TPSS gives Sn2AsI (R-3m) (at 3 gigapascals) a density of electronic states g(E) within roughly 0.2 eV on either side of the Fermi level of 0.143 states/eV per atom.

DFT (PBE) predicts that Ti5C2N3 (R-3m) (cell parameters taken from Zr5C2N3) has a density of electronic states g(E) within roughly 0.2 eV on either side of the Fermi level of 0.469 states/eV per atom.

LAK predicts that TaMoN2 (P-3m1) (+1.6% biaxial strain in the (10-10) plane) has a density of electronic states g(E) within roughly 0.2 eV on either side of the Fermi level of 0.417 states/eV per atom, a Fermi velocity averaged over the Fermi surface of 5.837 10⁵ m/s, a strain-induced change in total energy of 10.66 meV per atom and a mean in-plane stress (negative in compression) of 10.15 GPa.

DFT (PBE) predicts that WGa2B2 (Imm2) ((100) in-plane biaxial strain of -2.4%) (remark: doubtful) has a density of electronic states g(E) within roughly 0.2 eV on either side of the Fermi level of 0.061 states/eV per atom and a strain-induced change in total energy of 16.74 meV per atom.

DFT-LDA gives CrCo3Tl2Se4 (P-4m2) (+3.6% shear deformation between [110] and [001]) (remark: doubtful) a density of electronic states g(E) within roughly 0.2 eV on either side of the Fermi level of 0.527 states/eV per atom, a spin polarisation in the vicinity of the Fermi level of 39.08 % and a maximum local spin moment of 2.536 μ_B.

DFT (PBE) predicts that Na2MnSnTe4 (Cm) (+1.8% shear deformation between [010] and [100]) has a density of electronic states g(E) within roughly 0.2 eV on either side of the Fermi level of 0.439 states/eV per atom, a spin polarisation in the vicinity of the Fermi level of 33.18 %, a maximum local spin moment of 3.619 μ_B, a strain-induced change in total energy of 0.264 meV per atom and a shearing stress of 0.155 GPa.

DFT (PBE) gives TiCrP (P-62m) a density of electronic states g(E) within roughly 0.2 eV on either side of the Fermi level of 0.526 states/eV per atom.

WC gives La2FeAlO6 (P4/mmm) a density of electronic states g(E) within roughly 0.2 eV on either side of the Fermi level of 0.254 states/eV per atom and a spin polarisation in the vicinity of the Fermi level of -57.38 %.

optB88-vdW predicts that Ru2CuAl6 (C2/m) (at 10 gigapascals) has a density of electronic states g(E) within roughly 0.2 eV on either side of the Fermi level of 0.199 states/eV per atom.

r2SCAN meta-GGA gives RhCd2 (P4/mmm) ((001) in-plane biaxial strain of +1.6%) a density of electronic states g(E) within roughly 0.2 eV on either side of the Fermi level of 0.368 states/eV per atom and a Fermi velocity averaged over the Fermi surface of 7.400 10⁵ m/s.

DFT (PBEsol) predicts that Li4NiPdAs4 (C2/m) (+1% biaxial strain in the (001) plane, other dimensions held) has a density of electronic states g(E) within roughly 0.2 eV on either side of the Fermi level of 0.198 states/eV per atom, a strain-induced change in total energy of 1.182 meV per atom and a mean in-plane stress (negative in compression) of 1.226 GPa.

WC predicts that layered perovskite Sr2MoO4 (I4/mmm) ((001) in-plane biaxial strain of +3%) has a density of electronic states g(E) within roughly 0.2 eV on either side of the Fermi level of 0.531 states/eV per atom.